## amorphous SiO2 bearing 4.1 silicon-bound CH3 groups per square nanometer, O atom (in C5H2F6O2; bonded to C, and to Si of the surface; accepting an H bond from O) of reacted hexafluoroacetylacetone (enol) (turned into C6H5F6O2 (with CH3 from the slab, on Si)), coverage 0.69 × 10¹⁴ cm⁻²
r²SCAN ΔSCF on r²SCAN+rVV10 geometries results
remark: its lab check passed, but had no case like this; one small patch, and a learned potential made the glass; other products may be lower
O 1s XPS binding energy referred to the vacuum level of the surface before adsorption and calibrated to a single measured peak: 537.77 eV
ΔBE(O 1s) vs. the substrate peak: 0.43 eV
O 1s XPS shift due to initial-state effects, measured from the substrate's own peak: 0.65 eV
final-state contribution to the O 1s core-level shift relative to the substrate peak: -0.22 eV

## Rh(111) (clean surface), O atom (in C4O4W; bonded to C, and to Rh of the surface) of reacted W(CO)6 (split into C4O4W (on Rh) and 2 × CO (on Rh)), coverage 1.01 × 10¹⁴ cm⁻²
RPBE ΔSCF on r²SCAN+rVV10 geometries results
remark: its lab check passed, but had no case like this; other products may be lower
O 1s core-level binding energy (CLBE, Fermi-level reference, aligned to one measured peak): 531.10 eV

## hydroxylated monoclinic HfO2(-111), with 2.3 terminal OH and 2.3 bridging OH per nm², O atom (in C5H6HfO; bonded to H and Hf, and to Hf of the surface) of the adsorbed product of the step (O)2Hf(C5H5)(NMe2)* + H2O → (O)2Hf(C5H5)(OH)* + HNMe2 (earlier: HfCp(NMe2)3 binds at O-H and loses NMe2 as HNMe2, then the grafted group loses NMe2 as HNMe2 to another O-H), coverage 0.76 per nm²
r²SCAN ΔSCF on r²SCAN+rVV10 geometries results
remark: its lab check passed, but had no case like this; the product may have lower forms
O 1s XPS binding energy referred to the vacuum level of the surface before adsorption and calibrated to a single measured peak: 536.55 eV
ΔBE(O 1s) vs. the substrate peak: 1.34 eV
O 1s XPS shift due to initial-state effects, measured from the substrate's own peak: 0.29 eV
final-state contribution to the O 1s core-level shift relative to the substrate peak: 1.05 eV

## Ru(0001)-(1×1)-H with H in all fcc hollows, O atom (in CH3O; bonded to C, and to 3 Ru of the surface) of reacted HCHO (turned into CH3O (with H from the slab, on Ru)), coverage 0.99 × 10¹⁴ cm⁻²
r²SCAN ΔSCF on r²SCAN+rVV10 geometries results
remark: other products may be lower
O 1s core-level binding energy (CLBE, Fermi-level reference, aligned to one measured peak): 531.38 eV

## bare Ir(111), O atom (in O2; bonded to O, and to Ir of the surface) of reacted O3 (split into O2 (on Ir) and O (on Ir)), coverage 0.98 per nm²
PBEsol ΔSCF on r²SCAN+rVV10 geometries results
remark: other products may be lower
O 1s core-level binding energy (CLBE, Fermi-level reference, aligned to one measured peak): 530.69 eV

## hydroxylated alpha-phase Al2O3 (0001) with 15.3 × 10¹⁴ bridging OH groups per cm², surface O atom (bonded to H and 2 Al, and to Hf of the adsorbate; donating 2 H bonds to O; level with the adsorbate-free surface's top heavy atom; O-Al 1.88 to 2.03 Å, O-adsorbate Hf 2.20 Å) beside the adsorbed product of the step O-HfCl3* + H2O → O-HfCl2(OH)* + HCl (earlier: HfCl4 binds at O-H and loses Cl as HCl), coverage 0.73 × 10¹⁴ cm⁻²
PBEsol ΔSCF on r²SCAN+rVV10 geometries results
remark: its lab check passed, but had no case like this; the product may have lower forms
O 1s XPS binding energy referred to the vacuum level of the surface before adsorption and calibrated to a single measured peak: 536.24 eV
ΔBE(O 1s) vs. the substrate peak: 1.90 eV

## W(110) (clean surface), O atom (bonded to H and C, and to W of the surface) of intact adsorbed MeOH, coverage 0.88 × 10¹⁴ cm⁻²
RPBE ΔSCF on r²SCAN+rVV10 geometries results
remark: its lab check passed, but had no case like this
O 1s core-level binding energy (CLBE, Fermi-level reference, aligned to one measured peak): 533.55 eV

## amorphous InGaZnO4 with 6.9 OH per nm², surface O atom (bonded to Ga, and to Ta of the adsorbate; 0.3 Å above the adsorbate-free surface's top heavy atom) beside the adsorbed product of the step O-TaCl4* + H2O → O-TaCl3(OH)* + HCl (earlier: TaCl5 binds at O-H and loses Cl as HCl), coverage 0.86 per nm²
HSE06 ΔSCF on r²SCAN+rVV10 geometries results
remark: its lab check passed, but had no case like this; one small patch, and a learned potential made the glass; the surface is metastable, as it has a lower form; the product may have lower forms
O 1s XPS binding energy referred to the vacuum level of the surface before adsorption and calibrated to a single measured peak: 536.26 eV
ΔBE(O 1s) vs. the substrate peak: 1.73 eV